C5H4N2O7U [P21/c] | r2SCAN+rVV10 shifted to the HSE06 gap | refractive index at 589 nm for light polarized at 37° to a 1.68 | index of refraction for b-polarized light (589 nm) 1.92 | refractive index (589 nm, 35° from c) 1.94
trigonal Cs₂U(PO₄)₂ [P-3m1, No. 164] | r2SCAN+U shifted to the HSE06 gap | ordinary refractive index at 589 nm 1.62 | real part of the refractive index for E ∥ c at 589 nm 1.61
monoclinic Sr₂Co₂O₅ [Cm, No. 8] | r2SCAN+U shifted to the HSE06 gap | refractive index (589 nm, 4° from c) 2.08 | n(589 nm) nearly ⊥ bc 2.19 | index of refraction for b-polarized light (589 nm) 2.22
monoclinic CsKCN₂ [Cm, No. 8] | r2SCAN shifted to the HSE06 gap | index of refraction for b-polarized light (589 nm) 1.62 | refractive index at 589 nm for light polarized at 26° to a 1.63 | refractive index (589 nm, 43° from c) 2.03
orthorhombic CoVSe₃ [Ama2, No. 40] | r2SCAN+rVV10 shifted to the HSE06 gap | n (E ∥ a, λ = 589 nm) 2.78 | index of refraction for b-polarized light (589 nm) 3.51 | real part of the refractive index for E ∥ c at 589 nm 2.77
RbHg2FeF8 [P-1] | r2SCAN+U shifted to the HSE06 gap | refractive index at 589 nm for light polarized at 31° to a 1.57 | principal refractive index at 589 nm (33° from b) 1.62 | refractive index (589 nm, 39° from c) 1.67
triclinic C₁₀H₁₄N₂O₅ [P1, No. 1] | r2SCAN+rVV10 shifted to the HSE06 gap | principal refractive index at 589 nm (46° from b) 1.53 | refractive index at 589 nm for light polarized at 41° to a 1.70 | refractive index (589 nm, 31° from c) 1.82
RaAu2F12 [P-4m2] | r2SCAN+rVV10 shifted to the HSE06 gap | ordinary refractive index at 589 nm 1.73 | real part of the refractive index for E ∥ c at 589 nm 1.72
triclinic C₁₇H₁₈N₂O [P-1, No. 2] | r2SCAN+rVV10 shifted to the HSE06 gap | refractive index at 589 nm nearly normal to the ab plane 1.70 | principal refractive index at 589 nm (9° from b) 1.96 | refractive index at 589 nm for light polarized at 24° to a 1.99
triclinic Li₂CuW₂O₈ [P-1, No. 2] | r2SCAN shifted to the HSE06 gap | refractive index (589 nm, 45° from c) 2.07 | refractive index (589 nm, 46° from c) 2.09 | principal refractive index at 589 nm (34° from b) 2.17
Sr7Ir4O15 [P21] | r2SCAN shifted to the HSE06 gap | index of refraction for b-polarized light (589 nm) 1.98 | refractive index (589 nm, 45° from c) 2.13 | refractive index at 589 nm for light polarized at 43° to a 2.91
Na3LiRu2O6 [C2/m] | r2SCAN shifted to the HSE06 gap | refractive index (589 nm, 18° from c) 2.16 | refractive index at 589 nm for light polarized at 29° to a 2.96 | principal refractive index at 589 nm (31° from b) 4.51
monoclinic Cu₂PuBr₆ [P2₁/c, No. 14] | r2SCAN+rVV10 shifted to the HSE06 gap | refractive index (589 nm, 13° from c) 1.77 | index of refraction for b-polarized light (589 nm) 2.03 | refractive index at 589 nm for light polarized at 41° to a 2.52
monoclinic Dy₃Si₂O₆Cl₅ [C2/m, No. 12] | r2SCAN shifted to the HSE06 gap | refractive index at 589 nm for light polarized at 6° to a 1.73 | refractive index at 589 nm nearly normal to the ab plane 1.74 | index of refraction for b-polarized light (589 nm) 1.79
monoclinic C₇H₄ClFO [P2₁/c, No. 14] | r2SCAN+rVV10 shifted to the HSE06 gap | refractive index (589 nm, 31° from c) 1.51 | refractive index at 589 nm for light polarized at 36° to a 1.99 | index of refraction for b-polarized light (589 nm) 2.05
tetragonal K₂BaAm₂O₇ [I4/mmm, No. 139] | r2SCAN shifted to the HSE06 gap | ordinary refractive index at 589 nm 2.18 | real part of the refractive index for E ∥ c at 589 nm 2.23